Calculated properties

compound	system	method	remark	stable charge q between the valence and conduction band edges of a-In3GaZn2O8 [e]
V_O + H near the interface of a-Al2O3 on a-In3GaZn2O8	depth in a-In3GaZn2O8 = 2.6 Å, relative to interface 1	HSE06 hybrid DFT	one site in one model; shallow levels aren't counted; the passivant doesn't stay bonded at the defect; includes a wider rearrangement of the stack; its depth differs with its charge	3